Computed values

Calculations on the reaction O-AlMe2* + N2O → O-AlMe(OMe)* + N2 (oxidant's insertion; following O-H* + AlMe3 → O-AlMe2* + CH4; the grafted Al is bonded to one O and one OH of the surface) on hydroxylated α-Al2O3(0001), with 15.3 bridging OH per nm² (1.37 nm² cell) with r2SCAN+rVV10 (remark: not checked against measurements) yield an activation barrier relative to the adsorbed state of 1.49 eV, a relative energy of the transition state (zero = separated reactants) of 1.13 eV, an E_b,rev referenced to the adsorbed products of 4.53 eV and a ΔE‡_overall, largest rise from any state to a subsequent one, desorption step included of 1.49 eV. With r2SCAN+rVV10 on rescaled PBEsol geometries, we obtain for the (401) surface of Co (Fm-3m) (unreconstructed, vicinal to (100)) (remark: not checked against measurements) a vacuum work function of 4.3 eV. As measured, Co (fcc, Fm-3m) has a work function of 5 eV. With DFT-r2SCAN, we obtain for an In atom (bonded to 5 O; 3.39 Å from the defect) at an O vacancy holding one H (charge +1; as H on metal; the missing O was bonded to 1 In and 2 Ga; nearest metals Ga at 1.6 Å, In at 2.2 Å, Ga at 2.8 Å, In at 3.4 Å and Ga at 3.6 Å) in amorphous In-Ga oxide (In:Ga = 1:1) (remark: not checked against measurements; a learned potential made the glass; includes a lasting rearrangement of the glass; without the cell's charged background, about 0.2 eV higher per unit of positive charge; with the core hole its sign may differ) an initial-state contribution to the In 1s binding energy shift from the average over In atoms in the defect-free film of -0.04 eV and an initial-state contribution to the In 1s binding energy shift, referenced to the same atom with no defect present of 0.02 eV. Calculations on a free-standing 0.48 nm diameter [110] nanowire of Ta2Si (I4/mcm) (10 atoms per repeat, as Ta6Si4, 300 K, current along the wire) with PBEsol on rescaled r2SCAN geometries (remark: not checked against measurements) yield a conductance in the ballistic limit of 1.98 G₀, a ballistic conductance per unit area of 0.844 ×10¹⁵ S/m², a ballistic G/A as a fraction of the bulk value of 2.17, a (σ/τ)/(σ/τ)_bulk at equal constant τ of 2.87 and a ratio of majority-spin to total ballistic conductance of 53 %. Calculations on the reaction Si-OH + H2S → Si-SH + H2O of one molecule with one Si-OH bond in Si36O75H6 model of amorphous SiO2 with a 1:6 OH-to-Si ratio (at one 1.62 Å bond selected for low product energy, attacked Si coordinated by 4 O, leaving O by 1 H and 1 Si, Si–O–H angle 118°) with r2SCAN on r2SCAN+rVV10 geometries (remark: barely checked against measurements; the glass is a bond-switching model; probably about 0.2 eV too low, to judge by coupled cluster on molecules) yield a reaction barrier measured from the free molecule and the empty glass of 1.78 eV and an E_TS − E(lowest state of the molecule beside the bond) of 2.13 eV. With DFT-r2SCAN, we obtain for an In atom (bonded to 6 O; 3.90 Å from the defect) at interstitial H (charge +1; as a hydroxyl; nearest metals Zn at 2.5 Å, In at 2.5 Å, In at 2.8 Å, In at 2.9 Å and Ga at 2.9 Å) in amorphous In-Ga-Zn oxide (In:Ga:Zn = 3:1:2) (remark: not checked against measurements; a learned potential made the glass; without the cell's charged background, about 0.2 eV higher per unit of positive charge; with the core hole its sign may differ) an initial-state contribution to the In 1s binding energy shift from the average over In atoms in the defect-free film of -0.01 eV and an initial-state contribution to the In 1s binding energy shift, referenced to the same atom with no defect present of 0.14 eV. Calculations on a Ga atom (neighbours O at 1.80, 1.86, 1.88 and 1.89 Å; nearest metal In at 2.98 Å; 2.52 Å from the defect) at an O vacancy (charge +2; the missing O was bonded to 3 Ga; nearest metals Ga at 2.2 Å, Ga at 2.5 Å, Ga at 2.6 Å, Ga at 2.8 Å and Ga at 3.1 Å) in amorphous In-Ga-O with In:Ga = 2:1 with LAK ΔSCF on r2SCAN geometries (remark: not checked against measurements; a learned potential made the glass; the structure isn't a minimum in HSE06; without the cell's charged background, about 0.2 eV higher per unit of positive charge) yield a ΔBE(Ga 2p) relative to the Ga mean in the defect-free film of 0.51 eV. Calculations on the aqueous cleavage of the Si-C bond of SiF3-CH2OH (a cluster model of a low-k film, as made or after a plasma) by water (3 further explicit waters, in pure water, an alternative to the lowest path found, associative path) with ωB97M-V/SMD//B3LYP-D4 (remark: this method missed its lab check) yield a maximum Gibbs energy rise from the reactants or any minimum to a later transition state at 25 °C of 133.5 kJ/mol. Calculations on gaseous Pd(OAc)2 (name: bis(acetato)palladium) with binary-encounter-Bethe (BEB) theory on G0W0 levels//ωB97X-D3(BJ) (remark: not checked against measurements) yield a k_ion (Maxwellian electrons, k_BT = 2 eV) of 3.8e-16 m³/s, a k_ion (Maxwellian electrons, k_BT = 3 eV) of 3.4e-15 m³/s, a k_ion (Maxwellian electrons, k_BT = 5 eV) of 2.4e-14 m³/s and a k_ion (Maxwellian electrons, k_BT = 10 eV) of 1.3e-13 m³/s. Calculations on S on Si's site next to interstitial O in diamond cubic Si (Fd-3m) (in its lowest form at each charge) with DFT-r2SCAN yield a (0/+1) charge transition level above the VBM of 0.63 eV, a d(E_T − E_V)/dp, +1/0 level of -53 meV/GPa and a pressure coefficient of the (+1/0) transition level relative to the conduction band, as depth below the CBM of 35 meV/GPa. Calculations on Ti replacing Hf next to Si replacing Hf in monoclinic HfO2 (#14) (charge -1, C1 symmetry, atom: the defect's Si, with 4 O and 1 Ti as neighbours) with DFT-r2SCAN yield a highest single-atom vibrational wavenumber with all other atoms frozen of 634 1/cm, a ν̃_E (intermediate-stiffness axis, all other atoms fixed) of 623 1/cm and a single-atom vibrational frequency in the softest direction with all other atoms frozen of 504 1/cm. With harmonic transition-state theory on r2SCAN+rVV10//rev-vdW-DF2, we obtain for *SiF3I → *SiF2I + *F on Mo5Si3(110) (Si-terminated) (remark: the same calculation in rev-vdW-DF2 missed its lab check on barriers; the saddle is mainly another motion than the bond's breaking) a log10 of the rate constant of the forward reaction in s⁻¹ at 200 °C of 1.3, a log10 of the rate constant of the forward reaction in s⁻¹ at 300 °C of 3.1, a log10 of the rate constant of the forward reaction in s⁻¹ at 400 °C of 4.5, a common logarithm of the rate constant of the back reaction in s⁻¹ per site, at 300 °C and unit coverages of -1.3 and a common logarithm of the reaction probability per molecule striking the surface from the gas at 300 °C of -9.7.